Relaxed structures from a DFT study of Fe on Ga's site at the Ga core of the Lomer edge dislocation in GaAs (F-43m)

They can include metastable forms and reference structures, such as a clean host or a free molecule. Learned potentials proposed many of the starting structures, and made any amorphous part.

The defect in the dipole's cell (As280FeGa279, net moment 5 μB), relaxed in r2SCAN:
560
Lattice="19.9079 -20.1493 -2.0116 19.9108 20.1493 1.9971 0 0 16.0337" pbc="T T T"
Ga 19.948 -18.004 -0.007
As 22.042 -16.566 -0.008
As 18.072 -16.513 -0.008
Ga 20.439 -12.25 -0.008
Ga 24.43 -12.284 -0.009
Ga 16.544 -12.142 -0.006
Ga 12.63 -11.978 -0.005
As 26.509 -10.882 -0.01
As 18.531 -10.755 -0.007
As 22.452 -10.813 -0.009
As 10.616 -10.672 -0.004
As 14.637 -10.678 -0.006
Ga 8.637 -6.672 -0.003
Ga 12.605 -6.668 -0.005
Ga 16.501 -6.563 -0.006
Ga 20.37 -6.478 -0.008
Ga 24.379 -6.47 -0.01
Ga 28.468 -6.378 -0.011
Ga 32.583 -6.378 -0.012
As 10.62 -5.358 -0.004
As 6.73 -5.223 -0.003
As 14.511 -5.216 -0.005
As 18.359 -5.039 -0.007
As 22.319 -5.029 -0.008
As 26.357 -4.975 -0.01
As 34.695 -4.976 -0.012
As 30.526 -4.855 -0.011
Ga 9.404 -1.238 -0.004
Ga 11.855 -1.211 -0.004
Ga 5.559 -0.82 -0.001
Fe 15.575 -0.839 -0.008
Ga 19.679 -0.753 -0.008
Ga 1.543 -0.742 -0.001
Ga 23.723 -0.7 -0.009
Ga 37.324 -0.699 -0.014
Ga 27.816 -0.621 -0.01
Ga 33.232 -0.621 -0.012
As 19.554 -19.405 1.997
Ga 18.29 -15.096 1.997
Ga 22.256 -15.142 1.996
As 20.327 -13.673 1.996
As 24.344 -13.737 1.995
As 16.475 -13.519 1.998
Ga 18.53 -9.361 1.998
Ga 22.455 -9.368 1.995
Ga 26.5 -9.393 1.995
Ga 30.525 -9.401 1.993
Ga 10.617 -9.328 1.999
Ga 14.627 -9.332 1.998
As 8.608 -8.015 2
As 12.627 -8.013 1.997
As 16.578 -7.933 1.998
As 20.471 -7.902 1.996
As 24.464 -7.929 1.995
As 28.511 -7.875 1.994
Ga 10.629 -4.024 1.999
Ga 6.851 -3.861 2
Ga 14.411 -3.84 1.992
Ga 18.164 -3.636 2.006
Ga 22.131 -3.599 1.996
Ga 26.22 -3.52 1.994
Ga 34.831 -3.52 1.992
Ga 30.526 -3.361 1.993
As 8.801 -2.51 2.001
As 12.451 -2.502 1.999
As 5.126 -2.213 2.002
As 16.149 -2.187 1.96
As 20.049 -2.154 1.998
As 24.058 -2.118 1.995
As 36.993 -2.118 1.991
As 28.223 -2.023 1.994
As 32.828 -2.024 1.992
Ga 8.18 1.914 2.004
Ga 13.011 1.928 1.996
Ga 4.052 2.098 2.004
Ga 17.154 2.075 1.984
Ga 21.183 2.14 1.993
Ga 25.125 2.205 1.995
Ga 35.922 2.206 1.99
Ga 28.79 2.681 1.994
Ga 32.257 2.681 1.992
As 10.599 3.123 2.006
As 6.237 3.469 2.002
As 14.978 3.464 1.999
As 19.08 3.564 1.989
As 23.061 3.632 1.995
As 26.766 3.932 1.994
As 34.28 3.932 1.992
As 30.523 4.278 1.993
Ga 8.598 7.722 2.002
Ga 12.631 7.718 2
Ga 16.709 7.863 1.997
Ga 20.7 7.895 1.996
Ga 24.596 8.007 1.995
Ga 28.511 8.172 1.994
As 10.615 9.245 2.001
As 14.63 9.264 1.999
As 18.688 9.334 1.998
As 22.608 9.393 1.995
As 26.503 9.47 1.995
Ga 24.646 13.586 1.995
Ga 16.766 13.68 1.999
Ga 20.776 13.673 1.997
As 18.825 15.122 1.998
As 22.789 15.112 1.996
Ga 19.949 -18.004 4.001
As 22.042 -16.566 4
As 18.072 -16.512 4.001
Ga 20.439 -12.25 4.001
Ga 24.43 -12.284 4
Ga 16.544 -12.142 4.002
Ga 12.63 -11.978 4.003
As 26.509 -10.882 3.999
As 18.531 -10.755 4.002
As 22.452 -10.813 4
As 10.616 -10.671 4.003
As 14.637 -10.678 4.002
Ga 8.636 -6.672 4.004
Ga 12.604 -6.666 3.997
Ga 16.498 -6.565 4.003
Ga 20.372 -6.48 4.002
Ga 24.378 -6.469 3.999
Ga 28.468 -6.377 3.998
Ga 32.583 -6.378 3.997
As 10.618 -5.357 4.003
As 6.73 -5.222 4.004
As 14.511 -5.213 3.997
As 18.36 -5.046 4.007
As 22.32 -5.029 4.001
As 26.357 -4.975 3.998
As 34.695 -4.976 3.996
As 30.526 -4.854 3.997
Ga 9.403 -1.234 4.006
Ga 11.837 -1.232 4.005
Ga 5.555 -0.821 4.008
Ga 15.677 -0.829 3.991
Ga 1.541 -0.743 4.008
Ga 19.689 -0.745 3.999
Ga 23.726 -0.699 3.999
Ga 37.323 -0.699 3.995
Ga 27.817 -0.621 3.998
Ga 33.232 -0.621 3.996
As 7.75 0.531 4.006
As 13.481 0.538 3.994
As 3.677 0.694 4.008
As 17.552 0.691 3.999
As 21.584 0.743 3.999
As 25.621 0.817 4
As 35.429 0.817 3.994
As 29.281 1.344 3.998
As 31.768 1.344 3.997
Ga 10.608 4.643 4.01
Ga 6.4 4.911 4.007
Ga 14.827 4.908 4.001
Ga 18.876 4.995 3.995
Ga 22.848 5.05 3.999
Ga 26.678 5.306 3.998
Ga 34.371 5.305 3.996
Ga 30.525 5.578 3.997
As 8.576 6.22 4.007
As 12.649 6.215 4.005
As 16.792 6.409 4.002
As 20.807 6.467 3.997
As 24.662 6.628 3.998
As 28.515 6.837 3.998
As 32.534 6.837 3.996
Ga 14.642 10.754 4.003
Ga 18.688 10.78 4.002
Ga 22.612 10.787 4
Ga 26.516 10.817 3.999
As 16.679 12.219 4.003
As 20.672 12.249 4.001
As 24.564 12.216 3.999
As 12.631 12.274 4.004
Ga 22.986 16.525 4.001
Ga 19.014 16.553 4.002
As 21.096 18.001 4.001
As 19.554 -19.405 6.005
Ga 18.29 -15.096 6.005
Ga 22.256 -15.142 6.004
As 20.327 -13.673 6.005
As 24.345 -13.738 6.003
As 16.475 -13.519 6.007
Ga 18.529 -9.361 6.006
Ga 22.455 -9.368 6.004
Ga 26.499 -9.392 6.003
Ga 30.525 -9.401 6.001
Ga 10.618 -9.326 6.006
Ga 14.625 -9.332 6.006
As 8.607 -8.014 6.008
As 12.627 -8.01 6.003
As 16.577 -7.934 6.007
As 20.471 -7.902 6.006
As 24.463 -7.929 6.003
As 28.511 -7.874 6.002
Ga 10.617 -4.027 6.008
Ga 6.846 -3.862 6.009
Ga 14.388 -3.862 6.008
Ga 18.16 -3.626 6.005
Ga 22.129 -3.596 6.004
Ga 26.22 -3.519 6.002
Ga 34.831 -3.52 6
Ga 30.525 -3.361 6.001
As 8.792 -2.51 6.008
As 12.442 -2.511 6.008
As 5.121 -2.213 6.011
As 16.11 -2.213 6.005
As 20.048 -2.149 6.005
As 24.058 -2.118 6.004
As 36.992 -2.118 5.999
As 28.223 -2.023 6.002
As 32.828 -2.024 6
Ga 8.183 1.912 6.011
Ga 13.05 1.909 6.003
Ga 4.053 2.098 6.012
Ga 17.175 2.095 6.004
Ga 21.19 2.143 6.004
Ga 25.128 2.205 6.004
Ga 35.922 2.206 5.999
Ga 28.791 2.682 6.002
Ga 32.258 2.681 6.001
As 10.614 3.109 6.008
As 6.239 3.468 6.011
As 14.991 3.468 6.006
As 19.095 3.58 6.005
As 23.067 3.635 6.005
As 26.769 3.933 6.003
As 34.281 3.932 6
As 30.525 4.278 6.001
Ga 8.598 7.722 6.011
Ga 12.632 7.719 6.008
Ga 16.71 7.863 6.006
Ga 20.699 7.893 6.002
Ga 24.596 8.006 6.003
Ga 28.511 8.172 6.002
As 10.616 9.244 6.009
As 14.63 9.264 6.007
As 18.688 9.334 6.006
As 22.607 9.391 6.003
As 26.503 9.471 6.003
Ga 24.646 13.585 6.003
Ga 16.766 13.679 6.007
Ga 20.776 13.673 6.005
As 18.825 15.121 6.006
As 22.788 15.112 6.005
Ga 19.949 -18.004 8.01
As 22.043 -16.566 8.008
As 18.072 -16.513 8.009
Ga 20.438 -12.25 8.009
Ga 24.431 -12.284 8.007
Ga 16.543 -12.141 8.011
Ga 12.629 -11.977 8.012
As 26.509 -10.882 8.006
As 18.53 -10.754 8.01
As 22.452 -10.814 8.008
As 10.617 -10.667 8.013
As 14.636 -10.678 8.011
Ga 8.634 -6.673 8.014
Ga 12.598 -6.673 8.011
Ga 16.498 -6.564 8.011
Ga 20.368 -6.476 8.009
Ga 24.377 -6.468 8.007
Ga 28.468 -6.377 8.006
Ga 32.583 -6.378 8.005
As 10.615 -5.36 8.013
As 6.727 -5.223 8.014
As 14.504 -5.224 8.011
As 18.355 -5.038 8.009
As 22.318 -5.028 8.008
As 26.356 -4.975 8.007
As 34.694 -4.976 8.005
As 30.525 -4.854 8.006
Ga 9.399 -1.237 8.013
Ga 11.834 -1.237 8.013
Ga 5.554 -0.822 8.015
Ga 15.675 -0.819 8.01
Ga 1.54 -0.743 8.016
Ga 19.691 -0.745 8.009
Ga 23.727 -0.699 8.008
Ga 37.323 -0.699 8.003
Ga 27.818 -0.621 8.007
Ga 33.232 -0.621 8.005
As 7.75 0.531 8.014
As 13.48 0.532 8.011
As 3.677 0.694 8.016
As 17.554 0.694 8.009
As 21.585 0.743 8.009
As 25.622 0.817 8.008
As 35.429 0.817 8.003
As 29.281 1.344 8.006
As 31.768 1.344 8.005
Ga 10.615 4.634 8.013
Ga 6.402 4.911 8.014
Ga 14.829 4.909 8.011
Ga 18.882 5.004 8.01
Ga 22.85 5.051 8.009
Ga 26.68 5.307 8.007
Ga 34.371 5.306 8.005
Ga 30.525 5.578 8.006
As 8.58 6.215 8.014
As 12.65 6.214 8.012
As 16.794 6.41 8.011
As 20.812 6.473 8.01
As 24.664 6.63 8.008
As 28.516 6.839 8.007
As 32.535 6.838 8.005
Ga 14.643 10.754 8.012
Ga 18.689 10.78 8.011
Ga 22.611 10.785 8.008
Ga 26.516 10.817 8.007
As 16.679 12.219 8.011
As 20.671 12.248 8.009
As 24.563 12.215 8.007
As 12.631 12.274 8.012
Ga 22.983 16.524 8.009
Ga 19.013 16.553 8.01
As 21.094 18.001 8.009
As 19.554 -19.405 10.014
Ga 18.289 -15.096 10.014
Ga 22.256 -15.142 10.013
As 20.327 -13.674 10.013
As 24.344 -13.737 10.011
As 16.474 -13.519 10.015
Ga 18.53 -9.361 10.015
Ga 22.455 -9.368 10.011
Ga 26.499 -9.393 10.01
Ga 30.524 -9.401 10.009
Ga 10.618 -9.326 10.019
Ga 14.626 -9.332 10.015
As 8.607 -8.014 10.019
As 12.627 -8.01 10.02
As 16.577 -7.934 10.015
As 20.471 -7.902 10.012
As 24.463 -7.929 10.011
As 28.511 -7.875 10.01
Ga 10.617 -4.027 10.017
Ga 6.846 -3.862 10.018
Ga 14.388 -3.863 10.015
Ga 18.16 -3.626 10.014
Ga 22.129 -3.596 10.012
Ga 26.22 -3.519 10.011
Ga 34.831 -3.52 10.009
Ga 30.525 -3.361 10.01
As 8.792 -2.51 10.017
As 12.442 -2.511 10.017
As 5.121 -2.213 10.019
As 16.11 -2.213 10.015
As 20.048 -2.149 10.014
As 24.058 -2.118 10.012
As 36.992 -2.118 10.007
As 28.223 -2.023 10.011
As 32.828 -2.024 10.009
Ga 8.183 1.912 10.018
Ga 13.05 1.909 10.019
Ga 4.053 2.098 10.02
Ga 17.175 2.095 10.014
Ga 21.19 2.143 10.014
Ga 25.128 2.205 10.013
Ga 35.922 2.206 10.007
Ga 28.791 2.682 10.01
Ga 32.258 2.681 10.009
As 10.614 3.109 10.017
As 6.239 3.468 10.018
As 14.991 3.468 10.016
As 19.095 3.58 10.015
As 23.067 3.635 10.014
As 26.769 3.933 10.011
As 34.28 3.932 10.009
As 30.525 4.278 10.01
Ga 8.598 7.722 10.016
Ga 12.632 7.719 10.016
Ga 16.71 7.863 10.016
Ga 20.7 7.893 10.017
Ga 24.597 8.007 10.012
Ga 28.513 8.175 10.011
As 10.616 9.244 10.017
As 14.63 9.264 10.016
As 18.688 9.334 10.016
As 22.608 9.392 10.014
As 26.503 9.472 10.012
Ga 24.645 13.584 10.011
Ga 16.766 13.679 10.016
Ga 20.775 13.672 10.014
As 18.824 15.121 10.014
As 22.787 15.111 10.013
Ga 19.948 -18.004 12.018
As 22.042 -16.566 12.017
As 18.072 -16.513 12.018
Ga 20.439 -12.25 12.017
Ga 24.43 -12.284 12.016
Ga 16.544 -12.142 12.019
Ga 12.63 -11.978 12.02
As 26.509 -10.882 12.015
As 18.53 -10.755 12.019
As 22.452 -10.813 12.016
As 10.616 -10.671 12.021
As 14.637 -10.678 12.019
Ga 8.636 -6.672 12.024
Ga 12.604 -6.666 12.026
Ga 16.499 -6.565 12.019
Ga 20.372 -6.481 12.016
Ga 24.379 -6.469 12.015
Ga 28.468 -6.378 12.014
Ga 32.583 -6.378 12.013
As 10.618 -5.357 12.023
As 6.73 -5.222 12.023
As 14.512 -5.213 12.026
As 18.361 -5.046 12.012
As 22.32 -5.029 12.016
As 26.357 -4.975 12.015
As 34.695 -4.976 12.013
As 30.526 -4.854 12.014
Ga 9.403 -1.234 12.019
Ga 11.838 -1.232 12.02
Ga 5.555 -0.821 12.023
Ga 15.677 -0.829 12.028
Ga 1.541 -0.743 12.024
Ga 19.689 -0.746 12.02
Ga 23.726 -0.699 12.017
Ga 37.323 -0.699 12.011
Ga 27.817 -0.621 12.015
Ga 33.232 -0.621 12.013
As 7.75 0.53 12.022
As 13.481 0.538 12.028
As 3.677 0.694 12.025
As 17.552 0.691 12.019
As 21.584 0.743 12.018
As 25.621 0.817 12.017
As 35.429 0.817 12.011
As 29.281 1.344 12.015
As 31.768 1.343 12.013
Ga 10.608 4.643 12.016
Ga 6.4 4.911 12.022
Ga 14.827 4.908 12.021
Ga 18.876 4.995 12.025
Ga 22.848 5.05 12.019
Ga 26.679 5.307 12.015
Ga 34.37 5.306 12.013
Ga 30.525 5.578 12.014
As 8.576 6.22 12.019
As 12.649 6.215 12.02
As 16.793 6.409 12.02
As 20.807 6.467 12.022
As 24.662 6.629 12.016
As 28.516 6.839 12.014
As 32.534 6.837 12.013
Ga 14.642 10.754 12.02
Ga 18.688 10.78 12.02
Ga 22.612 10.788 12.017
Ga 26.516 10.817 12.017
As 16.679 12.219 12.02
As 20.671 12.249 12.018
As 24.564 12.217 12.017
As 12.631 12.274 12.021
Ga 22.983 16.524 12.017
Ga 19.013 16.553 12.019
As 21.094 18.001 12.018
As 19.555 -19.405 14.022
Ga 18.289 -15.096 14.022
Ga 22.256 -15.142 14.021
As 20.327 -13.673 14.021
As 24.344 -13.737 14.02
As 16.475 -13.519 14.023
Ga 18.53 -9.361 14.022
Ga 22.455 -9.368 14.02
Ga 26.5 -9.393 14.019
Ga 30.524 -9.401 14.018
Ga 10.617 -9.328 14.026
Ga 14.628 -9.332 14.024
As 8.608 -8.015 14.027
As 12.627 -8.013 14.026
As 16.579 -7.933 14.024
As 20.471 -7.902 14.021
As 24.463 -7.929 14.019
As 28.511 -7.875 14.019
Ga 10.63 -4.024 14.027
Ga 6.852 -3.86 14.028
Ga 14.411 -3.84 14.031
Ga 18.164 -3.636 14.013
Ga 22.132 -3.599 14.02
Ga 26.22 -3.52 14.019
Ga 34.831 -3.52 14.017
Ga 30.526 -3.361 14.018
As 8.802 -2.51 14.025
As 12.452 -2.502 14.027
As 5.126 -2.212 14.028
As 20.05 -2.155 14.021
As 24.058 -2.118 14.021
As 36.993 -2.118 14.016
As 28.223 -2.024 14.019
As 32.828 -2.024 14.017
Ga 8.181 1.914 14.025
Ga 13.011 1.928 14.027
Ga 4.052 2.098 14.028
Ga 17.154 2.075 14.035
Ga 21.183 2.14 14.024
Ga 25.125 2.205 14.021
Ga 35.922 2.206 14.015
Ga 28.79 2.682 14.019
Ga 32.257 2.681 14.018
As 10.599 3.123 14.019
As 6.237 3.469 14.027
As 14.978 3.464 14.023
As 19.08 3.565 14.031
As 23.061 3.633 14.022
As 26.767 3.932 14.019
As 34.28 3.932 14.017
As 30.523 4.278 14.018
Ga 8.598 7.722 14.025
Ga 12.631 7.718 14.025
Ga 16.709 7.863 14.025
Ga 20.7 7.895 14.023
Ga 24.596 8.007 14.02
Ga 28.511 8.172 14.019
As 10.615 9.245 14.025
As 14.63 9.264 14.024
As 18.688 9.334 14.024
As 22.608 9.393 14.021
As 26.503 9.471 14.02
Ga 24.647 13.586 14.021
Ga 16.766 13.68 14.024
Ga 20.776 13.673 14.023
As 18.825 15.122 14.023
As 22.788 15.112 14.022
As 16.15 -2.187 14.06
As 7.757 0.533 16.031
As 13.48 0.582 16.028
As 17.504 0.625 16.026
As 3.68 0.695 16.033
As 21.575 0.736 16.026
As 25.618 0.816 16.025
As 35.429 0.817 16.02
As 29.279 1.344 16.023
As 31.767 1.343 16.022
Ga 10.609 4.642 16.029
Ga 6.399 4.911 16.031
Ga 14.826 4.905 16.028
Ga 18.878 5 16.027
Ga 22.848 5.05 16.026
Ga 26.678 5.306 16.023
Ga 34.371 5.305 16.021
Ga 30.525 5.578 16.022
As 8.576 6.219 16.03
As 12.648 6.215 16.029
As 16.791 6.408 16.028
As 20.808 6.47 16.026
As 24.662 6.629 16.024
As 28.515 6.837 16.023
As 32.534 6.837 16.021
Ga 14.642 10.754 16.029
Ga 18.688 10.78 16.028
Ga 22.612 10.788 16.025
Ga 26.516 10.817 16.025
As 16.679 12.219 16.028
As 20.671 12.249 16.026
As 24.564 12.216 16.025
As 12.631 12.274 16.029
Ga 22.986 16.525 16.026
Ga 19.014 16.553 16.027
As 21.096 18.001 16.026
